strontium aluminum phosphide SrAl2P2 [P63/mmc, no. 194], neutral vacancy on the P sublattice (V(P)), 40-atom simulation cell; r²SCAN0 (remark: doubtful); total spin moment ms of the cell 0.500 Bohr magnetons; largest local magnetic moment (spin contribution) 0.032 Bohr magnetons
TeO3 [R-3c], Ga substituting for Te, 1 in 8; PBEsol; total spin moment ms of the cell 3 Bohr magnetons; largest local magnetic moment (spin contribution) 0.346 Bohr magnetons
HP2-SiS2, substitutional Ir impurity at the Si site (Ir(Si)) (site 1 of 3), on 1 of 12 sublattice sites; OFR2; total spin moment ms of the cell 1 Bohr magnetons; largest local magnetic moment (spin contribution) 0.430 Bohr magnetons
Mg2Zn2S3Se [R3m, no. 160], substitutional In impurity at the Zn site (In(Zn)) (next to 4 S), on 1 of 8 sublattice sites; PBEsol (remark: doubtful: the moment doesn't fit the electron count, so bands are partly filled on this k-mesh); total spin moment ms of the cell 0.699 Bohr magnetons; largest local magnetic moment (spin contribution) 0.134 Bohr magnetons
CuAsSe2 [Pnma, no. 62], substitutional Mn impurity at the Cu site (Mn(Cu)), 12.5% Mn substitution; PBEsol+SOC (remark: doubtful: the moment doesn't fit the electron count, so bands are partly filled on this k-mesh); total spin moment ms of the cell 4.901 Bohr magnetons; largest local magnetic moment (spin contribution) 4.065 Bohr magnetons; maximum on-site orbital magnetic moment (absolute value) 0.018 Bohr magnetons
Al4As3Sb [I212121, no. 24], substitutional Sn impurity at the Sb site (Sn(Sb)), on 1 of 4 sublattice sites; vdW-DF2 (remark: doubtful); total spin moment ms of the cell 0.176 Bohr magnetons; largest local magnetic moment (spin contribution) 0.038 Bohr magnetons
CuSiO3 [P21/m, no. 11], substitutional Co impurity at the Cu site (Co(Cu)), on 1 of 6 sublattice sites; r²SCAN+rVV10 (remark: not the ground state); total spin moment ms of the cell 8 Bohr magnetons; largest local magnetic moment (spin contribution) 2.688 Bohr magnetons
CuAsO4 [I-4, no. 82], neutral Cu-on-As antisite defect (Cu(As)), 24-atom simulation cell; SCAN+rVV10; total spin moment ms of the cell 4 Bohr magnetons; largest local magnetic moment (spin contribution) 0.738 Bohr magnetons